| crystal | space group | experiment | functional | density ρ [g/cc] | energy of cohesion [eV per atom] | density of states at the Fermi energy [per eV per atom] |
|---|---|---|---|---|---|---|
| SnSe2 | P-1, triclinic | SnSe2 (P-3m1): cohesive energy 3.03 eV per atom (heats of formation); SnSe2 (trigonal, P-3m1): density 6.01 g/cm³ | r2SCAN+rVV10 | 5.74 | 3.33 | 0.231 |